The Ar$_{i}$ defect in cubic ordered Ga$_{0.25}$Al$_{0.75}$P [P$\bar{4}$3m, cubic] (atomically ordered alloy, growth limit most favourable to defect formation, argon chemical potential of 0 eV measured from the element) was studied in r²SCAN with HSE06 band edges (remark: a lower state may be missing; not checked against measurements), where its E$_{f}$(q = +2, E$_{F}$ = E$_{VBM}$) equals 4.06 eV, its E$_{f}$(q = +1, E$_{F}$ = E$_{VBM}$) equals 5.04 eV, its E$_{f}$(q = 0, E$_{F}$ = E$_{VBM}$) equals 5.59 eV and its defect formation enthalpy with the Fermi energy at midgap equals 5.59 eV.

Within r²SCAN with HSE06 band edges, the W$_{i}$ defect in cubic ordered Mg$_{0.25}$Zn$_{0.75}$Se [P$\bar{4}$3m, cubic] (atomically ordered alloy, growth limit most favourable to defect formation, tungsten chemical potential of 0 eV measured from the element) (remark: a lower state may be missing; an unsure finite-size correction; not checked against measurements) is found to have an E$_{f}$(q = +4, E$_{F}$ = E$_{VBM}$) of 2.03 eV and an E$_{f}$(q = +3, E$_{F}$ = E$_{VBM}$) of 1.55 eV.

The N$_{i}$ defect in zircon-type ZrSiO$_{4}$ (optimal growth conditions for doping, N at -1.03 eV on a chemical-potential scale where the pure element is 0) was studied in r²SCAN with HSE06 band edges (remark: a lower state may be missing; not checked against measurements), where its E$_{f}$(q = +3, E$_{F}$ = E$_{VBM}$) equals 0.09 eV, its E$_{f}$(q = +2, E$_{F}$ = E$_{VBM}$) equals 2.91 eV, its E$_{f}$(q = 0, E$_{F}$ = E$_{VBM}$) equals 6.42 eV, its E$_{f}$(q = -1, E$_{F}$ = E$_{VBM}$) equals 9.36 eV and its defect formation enthalpy with the Fermi energy at midgap equals 6.14 eV.